DFT results

1. rhombohedral Hf1 Mg1 O6 Sc2 [R3]: r2SCAN maximum zone-centre phonon frequency ω_max of the modelled cell 676.5 1/cm
2. tetragonal Br1 N3 Na2 [P4/mbm]: r2SCAN electron effective mass 0.59 m_0
3. trigonal As1 Rb1 Sn1 [P3m1]: r2SCAN (remark: doubtful: two programs disagree under PBEsol) frequency of the lowest Γ-point optical mode (negative values denote imaginary frequencies) 66.64 1/cm
4. hexagonal C1 N2 O2 Y2 [P63/mmc], +0.75% uniaxial strain along [0001]: DD-r2SCANH calculated lowest direct bandgap 6.225 eV